First-principles data

| Compound | Space group | System | Theory | Remark | Formation energy [eV] |
|---|---|---|---|---|---|
| CdZnTe2 | R3m | neutral Cd vacancy, 28-atom cell, from the pure elements | PBE+D3(BJ) | doubtful: it includes the strain energy of another functional's geometry | 2.28 |
| trigonal ZrSSe | P3m1 | neutral interstitial F (F_i), 27-atom supercell, referenced to the pure elements | SevenNet-l3i5+D3(BJ) (machine-learned potential) | - | -2.07 |